Task: estimate the r2SCAN result for a (10-11)-oriented Ba4 Ir1 O6 surface [R-3c, #167] (terminated by a half-occupied layer of O over a half-occupied layer of Ir, a half-occupied layer of O and Ba).
Answer: surface formation energy 1.0 J/m²

Task: estimate the r2SCAN result for a (01-12)-oriented Ga2 La1 Rh2 Sc1 surface [P-3m1, #164] (terminated by Rh over Ga).
Answer: mean in-plane tensile surface stress 1.0 N/m

Task: estimate the r2SCAN result for a neutral Y vacancy defect (Vac<sub>Y</sub>) in 2H delafossite YCuO<sub>2</sub> (μ_Y at the Y-rich limit).
Answer: formation energy before geometry optimization 13.00 eV and total magnetic moment change ΔM 3 μB

Task: estimate the r2SCAN with HSE06 band edges result for a N atom occupying an O lattice site (N<sub>O</sub>) in Cu1 O1 Sb1 Se2 Sr1 [P2<sub>1</sub>/m, #11] (growth conditions most conducive to defect formation).
Answer: formation energy with the Fermi level at midgap 2.57 eV

Q: What does r2SCAN give for a (110)-oriented Ge7 Si25 surface [P1, #1] (terminated by Ge<sub>2</sub>Si<sub>6</sub> over 8 Si, from the bulk band edges)?
A: The electron affinity is 4.2 eV.

Task: estimate the HSE06 result for the C-vacancy pair (C<sub>Al</sub>–Vac<sub>O</sub>) in sapphire (alumina) (remark: C_Al–v_O(-2) can rearrange into a lower defect; C_Al–v_O can rearrange into a lower defect).
Answer: metastable transition level ε(2-/3-) measured from the VBM 7.06 eV and metastable transition level ε(2-/3-) measured down from the CBM 1.05 eV

Q: What does r2SCAN with HSE06 band edges give for an Al atom occupying a Zr lattice site (Al<sub>Zr</sub>) in strontium zirconate [Pnma, #62] (remark: further charges may be stable)?
A: The FWHM at 300 K of the luminescence from electron capture by a centre of charge 0 is 0.68 eV.

Task: estimate the r2SCAN result for a neutral W vacancy defect (Vac<sub>W</sub>) in tungsten digermanide [Pnma, #62] (μ_W at the W-rich limit).
Answer: formation energy before geometry optimization 2.31 eV and total magnetic moment change ΔM 0.0 μB